First-principles data

Q: What does r²SCAN give for La2 Na1 S10 Ta3 Zr2 [Cm]?
A: The calculated energy band gap is 0.50 eV.

Task: estimate the r2SCAN+rVV10 result for C6 Ca2 Cl1 K1 Zn2 [P3m1].
Answer: V/N 16.7 Å³ per atom

Q: What does r²SCAN give for Cl1 Eu6 F13 [P21/m]?
A: The bulk modulus K is 74 GPa.

Q: What does an optimally tuned hybrid (PBE-based, with a spin-orbit correction) give for Pb3P4O13 [P1]?
A: The min. direct gap minus Eg (optimally tuned hybrid DFT) is 0.09 eV.

Q: What does r²SCAN give for Na1 Se2 Si1 [P2/c]?
A: The V/N is 25.7 Å³ per atom.

Q: What does r2SCAN+rVV10 give for ZnS [Pa-3]?
A: The bulk modulus K is 78 GPa.
Experiment gives ZnS (phase not stated) a bulk modulus of 76.3 GPa.

Task: estimate the r2SCAN+rVV10 result for Bi3 Cu1 Zr2 [P-4m2].
Answer: V/N 23.6 Å³ per atom

Task: estimate the r2SCAN+U result for O53 Ta2 Ti24 [C2].
Answer: bulk modulus K 191 GPa

Task: estimate the r²SCAN result for the (0001) surface of Ti2Au2BN [P-3m1].
Answer: meta-GGA (r2SCAN) adsorption energy for *F 0.60 eV

Q: What does r²SCAN give for the (21-30) face of ordered BeSe0.75S0.25 [P63mc]?
A: The E_surf is 0.53 J m⁻².

Task: estimate the r²SCAN result for Bi4 Br6 Ca12 I3 K3 Se3 [Pm-3n].
Answer: heat of formation -1.73 eV/atom

Task: estimate the derived from HSE06, and from the study of a defect (r2SCAN, against HSE06's band edges, with one trapped carrier's self-interaction removed) result for Li_Zn in Ge1 Rb12 S24 Zn17 [C2].
Answer: ΔE between dopant acceptor level EA and nearest band edge 1.26 eV

Q: What does r²SCAN give for Hf1 Mg5 Na2 Ru4 Ta4 [I4mm]?
A: The crystal elongation from the Wulff construction is 1, the flatness of the minimum-surface-energy crystal shape is 6.34, the percentage of total facet area from the dominant form in the equilibrium morphology is 77 %, the area-averaged γ of the equilibrium crystal shape (ECS) is 0.53 J m⁻², the E_form (5 nm NP) is -0.132 eV/atom and the equilibrium crystal shape (ECS) sphericity Ψ is 0.55.

Q: What does r²SCAN give for B2 ZrZn?
A: The heat of formation is -0.32 eV/atom.

Task: estimate the r²SCAN result for Ag2 Ni1 Ti4 [I4/mmm].
Answer: heat of formation -0.15 eV/atom

Q: What does r²SCAN give for the (11-20) surface of FeGa [R-3m]?
A: The meta-GGA (r2SCAN) adsorption energy for *O is -0.41 eV.